First-principles data

- AlN(0001), with NH2 on three in four of the top Al atoms and NH3 on the rest, reaction N-H* + MoOF4 → N-MoOF3* + HF, 1.00 nm² cell, gas at 10 Pa: transition-state theory on r2SCAN+rVV10 (remark: not checked against measurements; other bonds change too; the polar slab has an unscreened field; with estimated vibrations) k_B T² d ln k_des/dT for the gaseous product at 250 °C 0.66 eV, log10 of the frequency factor for desorption of the gaseous product in s⁻¹ at 250 °C 15.3, base-10 logarithm of the product desorption rate constant in s⁻¹ at 250 °C 8.9